Simulation summary

When phosphorus substituting for sulfur (P$_\text{S}$) in triclinic K$_3$Y$_3$AgMg$_3$CdAlSe$_5$S$_7$ (P1, No. 1) is calculated with r2SCAN+rVV10, against HSE06's band edges, the dopant acceptor ionization energy E$_A$ − E$_V$ is 0.77 eV and the depth of the deepest CTL from the closest band edge is 0.77 eV.

When Ti2O (Fd-3m) is calculated with DFT-r2SCAN (remark: the magnetic order is undecided), the net magnetic moment μ is 0.00 μB per atom.

When Hf2Ga4Sc3NaN10 (P3m1, no. 156) is calculated with DFT-r2SCAN, the volume per atom is 11.8 Å³/atom.

We ran r2SCAN+rVV10 on orthorhombic BaY$_2$S$_4$(100) surface (Pnma, No. 62) and found that its ionization potential is 4.77 eV.

We ran DFT-PBEsol on monoclinic Na$_2$Ti$_5$O$_{11}$ (C2/m, No. 12) and found that its calculated band-gap energy is 2.37 eV.

We ran DFT-r2SCAN on monoclinic Cs$_4$RbCuO$_3$ (C2/m, No. 12) and found that its ρ$_{calc}$ is 4.79 g/cc, its decomposition energy (negative if stable) is 39 meV/atom and its cohesive energy per atom is 2.86 eV/atom.

We ran RPBE on monoclinic TiSi$_{39}$C$_{40}$(010) surface (Pm, No. 6) and found that its C adsorption energy (RPBE) is 2.44 eV.

We ran DFT-r2SCAN on monoclinic Hf$_6$C$_2$N$_5$ (C2/m, No. 12) and found that its net magnetic moment μ is 0.00 μB per atom.

We ran DFT-r2SCAN on triclinic Y$_4$Zr$_3$O$_{12}$(20$\bar{1}$) surface (P$\bar{1}$, No. 2) and found that its surface energy is 1.19 J/m^2.

We ran r2SCAN+rVV10 on tetragonal Ta$_{10}$Mo$_7$S$_2$ (I4/mmm, No. 139) and found that its heat of formation is -0.35 eV/atom.

When BaSnF6 (R-3) is calculated with DFT-r2SCAN, the self-trapped hole (STH) binding energy is 1.67 eV and the separation between the STH level and the top of the valence band is 4.19 eV.

When orthorhombic Tb$_5$Ag$_2$Sb (Pna2$_1$, No. 33) is calculated with r2SCAN+rVV10, the ρ$_{calc}$ is 8.86 g/cc, the decomposition energy (negative if stable) is 73 meV/atom and the DOS at E$_F$ is 0.61 per eV per atom.

When AsP (Pnnm) is calculated with r2SCAN+rVV10, the net magnetic moment μ is 0.00 μB per atom.

When triclinic Ni$_6$OF$_{10}$ (P$\bar{1}$, No. 2) is calculated with r2SCAN+U, the heat of formation is -2.13 eV/atom.

We ran DFT-r2SCAN on cubic Nb$_4$Mn$_3$Fe(110) surface (Im$\bar{3}$m, No. 229) and found that its surface energy is 2.31 J/m^2.

When rhombohedral ordered Mg$_{0.5}$Cd$_{0.5}$S(01$\bar{1}$2) surface (R32, No. 155) is calculated with DFT-r2SCAN, the surface energy is 0.36 J/m^2.